When a (10-10)-oriented Ge2Si surface in P-3m1, trigonal (H-passivated thin film, t = 10.3 Å) is calculated with HSE06, the VBM depth below vacuum is 4.92 eV.
When a (010)-oriented slab of Ga3Al2NP4 (about 8 Å thick, orientation given in the ordered crystal's axes, with antimony in place of the outermost phosphorus) is calculated with r²SCAN, the VBM depth below vacuum is 5.04 eV.
We ran GGA-PBEsol on the (11-20) surface of GaAl3As3Sb in P3m1 (10.2 Å film) and found that its VBM depth below vacuum is 5.06 eV.
When the (11-20) surface of Zr2TaSiC4 in P3m1 (6.8 Å film) is calculated with r²SCAN, the VBM depth below vacuum is 3.40 eV.
When a (11-20)-oriented slab of LiSn3BiTe5 (with a thickness of about 9 Å, orientation given in the ordered crystal's own axes) is calculated with GGA-PBEsol, the VBM depth below vacuum is 4.55 eV.
We ran r2SCAN+rVV10 on a (1 1 0)-oriented MgC2 surface in P4_2/mnm, tetragonal (5.5-Å-thick slab) and found that its VBM depth below vacuum is 6.56 eV.
When a (1 0 0)-oriented K2LiScCl6 surface in I4/m, tetragonal (10.3-Å-thick slab) is calculated with r2SCAN+rVV10, the VBM depth below vacuum is 7.22 eV.
We ran rMS-RPBEl on the (010) surface of In3SbS6 in P21/m (5.8 Å film) and found that its VBM depth below vacuum is 5.61 eV.
We ran GGA-PBEsol on a (0 0 1)-oriented Ag2S surface in P2_12_12_1, orthorhombic (10.6-Å-thick slab) and found that its VBM depth below vacuum is 5.42 eV.
We ran SCAN on a sheet of HfMo2O8 and found that its VBM depth below vacuum is 9.22 eV.
When a (0001)-oriented K2Na2HgAs2 surface in R-3m, rhombohedral (9.4-Å-thick slab) is calculated with HSE06, the VBM depth below vacuum is 2.41 eV.
We ran HSE06 on a (11-20)-oriented BaCoF6 surface in R-3m, rhombohedral (7.3-Å-thick slab) and found that its VBM depth below vacuum is 10.44 eV.
When a (1 1 0)-oriented In2GaAs3 surface in C222_1, orthorhombic (11.3-Å-thick slab) is calculated with HSE06, the VBM depth below vacuum is 4.94 eV.
When a (100) film of K2CdGeSe4 (about 8 Å thick (on the ordered crystal's own axes), with Te for the outermost Se) is calculated with r²SCAN, the VBM depth below vacuum is 5.43 eV.
We ran HISS+SOC on a (1 0 0)-oriented Al5P4Sb surface in I-4, tetragonal (4.4-Å-thick slab) and found that its VBM depth below vacuum is 5.58 eV.
We ran r²SCAN on a (11-20)-oriented BeZn2SeTe2 surface in P3m1, trigonal (4.1-Å-thick slab) and found that its VBM depth below vacuum is 5.91 eV.